DFT results

Calculations on monoclinic AlAs3Ga3In2P3 [Cm] with PBEsol yield a calculated band gap of 0.69 eV.
With PBE, we obtain for a (1 0 0) slab of tetragonal ordered Hf0.5Ti0.5O2 [I-4m2] (t_film = 3.9 Å) an electron affinity of 3.47 eV.
Calculations on a neutral C interstitial in Ti4C3 [C2/m] (under +3% of biaxial strain in the (10-10) plane, 28-atom cell, Ti-rich) with PBEsol yield a formation energy of 0.35 eV.
Calculations on a neutral vacant W site (VW) in trigonal NW [P3m1] (36-atom supercell, N-rich conditions) with PET-OMat-S (machine-learned potential) yield a formation energy of 1.93 eV.
Calculations on a neutral vacant Ta site (VTa) (site 1 of 2) in orthorhombic C5HfTa4 [Immm] (30 atoms per supercell, pure elements as reference) with r2SCAN (remark: doubtful: it includes the strain energy of another functional's geometry) yield a formation energy of 4.28 eV.
Calculations on orthorhombic Fe5Ni [Cmmm] with SevenNet-l3i5 (machine-learned potential) yield a formation energy of -0.01 eV per atom.
Calculations on a neutral Hf-on-Si antisite (HfSi) (site 2 of 2) in tetragonal HfO8Si2Zr [I-4m2] (36 atoms per supercell, pure elements as reference) with MACE-MPA-0+D3(BJ) (machine-learned potential) yield a formation energy of 1.35 eV.
With r2SCAN, we obtain for a (001)-oriented slab of CNb (approximately 11 Å thick, with Mo on the outermost Nb sites) a density of states within about 0.2 eV of the Fermi level of 0.482 states/eV per atom.